Calculated properties

Q: What does PBEsol (partly with r2SCAN force constants) + T-matrix and Boltzmann transport give for P-site F (F(P)) in zinc-blende AlP (neutral, F relaxed off the site, like an interstitial beside a vacancy) (remark: the same calculation in r2SCAN missed its lab check)?
A: The lattice thermal conductivity at 300 K (1e17 defects/cm³) is 82.4 W/(m K), the lattice thermal conductivity at 300 K (1e18 defects/cm³) is 80.2 W/(m K), the lattice thermal conductivity at 300 K (1e19 defects/cm³) is 66.2 W/(m K), the lattice thermal conductivity at 300 K (1e20 defects/cm³) is 34.8 W/(m K) and the lattice thermal conductivity at 300 K (1e21 defects/cm³) is 13.0 W/(m K).

Task: estimate the HSE06 (partly with r2SCAN force constants) + T-matrix and Boltzmann transport result for Si-site Ba (Ba(Si)) in zinc-blende SiC (charge +2, 4 unpaired electrons, no free-carrier scattering) (remark: the same calculation in r2SCAN missed its lab check on dopants that give free carriers; the defect's scattering is probably a little low; leaves out scattering by the defect's spin or reorientation; may not be converged in the phonon mesh).
Answer: lattice thermal conductivity at 300 K (1e17 defects/cm³) 537 W/(m K), lattice thermal conductivity at 300 K (1e18 defects/cm³) 513 W/(m K), lattice thermal conductivity at 300 K (1e19 defects/cm³) 401 W/(m K) and lattice thermal conductivity at 300 K (1e20 defects/cm³) 174 W/(m K)

Q: What does r2SCAN + T-matrix and Boltzmann transport give for a vacancy on As's site in zinc-blende InAs (space group F-43m) (charge +3, no free-carrier scattering, 1e20 defects/cm³) (remark: this method missed its lab check on dopants that give free carriers; the defect's scattering is probably a little low; the host's gap nearly or wholly closes in this functional; a lower structure may have been missed; this charge state may not be the stable one)?
A: The lattice thermal conductivity at 300 K (free paths limited by boundaries to 20 nm) is 2.15 W/(m K), the lattice thermal conductivity at 300 K (free paths limited by boundaries to 100 nm) is 3.48 W/(m K) and the lattice thermal conductivity at 300 K (free paths limited by boundaries to 1000 nm) is 5.27 W/(m K).

Task: estimate the PBEsol (partly with r2SCAN force constants) + T-matrix and Boltzmann transport result for In-site Ga (Ga(In)) in cubic In2O3 (S6-symmetric In site, charge +2, no free-carrier scattering) (remark: the same calculation in r2SCAN missed its lab check on dopants that give free carriers; the defect's scattering is probably a little low; rough, as an atom is too loosely held to be harmonic).
Answer: lattice thermal conductivity at 300 K (1e17 defects/cm³) 12.8 W/(m K), lattice thermal conductivity at 300 K (1e18 defects/cm³) 12.7 W/(m K), lattice thermal conductivity at 300 K (1e19 defects/cm³) 12.0 W/(m K) and lattice thermal conductivity at 300 K (1e20 defects/cm³) 8.82 W/(m K)

Task: estimate the PBEsol (partly with r2SCAN force constants) + T-matrix and Boltzmann transport result for K on Al's site in wurtzite AlN (space group P63mc) (charge -2, no free-carrier scattering, 1e20 defects/cm³, averaged over directions) (remark: the same calculation in r2SCAN missed its lab check on dopants that give free carriers).
Answer: lattice thermal conductivity at 300 K (with only the defect's mass change) 275 W/(m K)

Task: estimate the HSE06 (partly with r2SCAN force constants) + T-matrix and Boltzmann transport result for O-site P (P(O)) in monoclinic Ga2O3 (threefold (two tetrahedral Ga neighbors) O site, charge +1, P relaxed off the site, no free-carrier scattering, 1e20 defects/cm³, averaged over directions) (remark: the same calculation in r2SCAN missed its lab check on dopants that give free carriers; the defect's scattering is probably a little low).
Answer: lattice thermal conductivity at 300 K (with only the defect's force-constant change) 13.3 W/(m K)

Q: What does HSE06 (partly with r2SCAN force constants) + T-matrix and Boltzmann transport give for substitutional bismuth on the aluminum site in alpha-aluminium oxide (neutral, 1e20 defects/cm³, averaged over directions) (remark: the same calculation in r2SCAN missed its lab check; may not be converged in the phonon mesh)?
A: The lattice thermal conductivity at 300 K (free paths limited by boundaries to 20 nm) is 10.1 W/(m K), the lattice thermal conductivity at 300 K (free paths limited by boundaries to 100 nm) is 14.8 W/(m K) and the lattice thermal conductivity at 300 K (free paths limited by boundaries to 1000 nm) is 19.7 W/(m K).

Task: estimate the r2SCAN + T-matrix and Boltzmann transport result for a Co interstitial defect (Co(i)) in diamond (C) (charge -1, no free-carrier scattering) (remark: this method missed its lab check on dopants that give free carriers).
Answer: lattice thermal conductivity at 300 K (1e17 defects/cm³) 2310 W/(m K), lattice thermal conductivity at 300 K (1e18 defects/cm³) 2100 W/(m K), lattice thermal conductivity at 300 K (1e19 defects/cm³) 1270 W/(m K) and lattice thermal conductivity at 300 K (1e20 defects/cm³) 391 W/(m K)

Task: estimate the r2SCAN + T-matrix and Boltzmann transport result for Zr on Zn's site in wurtzite ZnO (space group P63mc) (charge +2, no free-carrier scattering, 1e20 defects/cm³, averaged over directions) (remark: this method missed its lab check on dopants that give free carriers; the defect's scattering is probably a little low; the change in the bonds probably reaches beyond the atoms calculated).
Answer: lattice thermal conductivity at 300 K (with only the defect's force-constant change) 30.0 W/(m K)

Q: What does r2SCAN + T-matrix and Boltzmann transport give for O-site N (N(O)) in wurtzite BeO (space group P6_3mc) (charge -1, no free-carrier scattering, 1e20 defects/cm³, averaged over directions) (remark: this method missed its lab check on dopants that give free carriers; the change in the bonds probably reaches beyond the atoms calculated)?
A: The lattice thermal conductivity at 300 K (with only the defect's mass change) is 349 W/(m K).

Task: estimate the HSE06 (partly with r2SCAN force constants) + T-matrix and Boltzmann transport result for Ge-site Si (Si(Ge)) in rutile GeO2 (neutral, 1e20 defects/cm³, averaged over directions) (remark: the same calculation in r2SCAN missed its lab check).
Answer: lattice thermal conductivity at 300 K (free paths limited by boundaries to 20 nm) 14.2 W/(m K), lattice thermal conductivity at 300 K (free paths limited by boundaries to 100 nm) 25.5 W/(m K) and lattice thermal conductivity at 300 K (free paths limited by boundaries to 1000 nm) 39.3 W/(m K)

Task: estimate the PBEsol (partly with r2SCAN force constants) + T-matrix and Boltzmann transport result for As on In's site in zinc-blende InP (space group F-43m) (neutral, 1e20 defects/cm³) (remark: the same calculation in r2SCAN missed its lab check; from a small supercell, whose images affect the defect strongly).
Answer: lattice thermal conductivity at 300 K (with only the defect's mass change) 39.4 W/(m K) and lattice thermal conductivity at 300 K (with only the defect's force-constant change) 16.4 W/(m K)